Simulation summary

[HSE06 hybrid DFT] AgCaSb(210) surface (No. 62), Sb-terminated, with Ca beneath, from the bulk band edges: ionisation energy = 3.78 eV